First-principles data

Sn₄ZnMn (I4/mcm) / DFT (r2SCAN) / resistivity times mean free path along worst axis 20.0 ×10⁻¹⁶ Ω m²
MgCaSr₅ (P4/mmm) / DFT (r2SCAN) / resistivity times mean free path along worst axis 159 ×10⁻¹⁶ Ω m²
Y6Cu2Al (Immm) / DFT (r2SCAN) / plasma frequency 1.87 eV / rms Fermi velocity 2.15 ×10⁵ m/s / resistivity times mean free path 31.8 ×10⁻¹⁶ Ω m² / lowest plasma frequency 1.75 eV / highest plasma frequency 2.03 eV / resistivity times mean free path along best axis 27.9 ×10⁻¹⁶ Ω m²
GaIn₂Co₂Sc₅ (P4/mbm) / DFT (r2SCAN) / calculated band gap 0.00 eV